We ran r2SCAN on an O atom (bonded to 1 In, 1 Ga and 1 Zn; 2.48 Å from the defect) at an O vacancy holding one H (charge -1; as H on metal; the missing O was bonded to 1 In, 1 Ga and 2 Zn; nearest metals Zn at 1.6 Å, Zn at 1.9 Å, Ga at 2.2 Å, In at 2.6 Å and Ga at 3.0 Å) in non-crystalline InGaZnO4 formed by cooling at 3 kelvin per picosecond (remark: not checked against measurements; a learned potential made the glass; metals trap two of the electrons, and in HSE06 such forms are almost never as stable as charge +1; without the cell's charged background, about 0.2 eV higher per unit of positive charge; with the core hole its sign may differ) and found that its initial-state O 1s binding-energy shift (relative to its element's mean in the defect-free film) is -0.36 eV and its initial-state O 1s binding-energy shift (relative to the same atom without the defect) is -0.11 eV.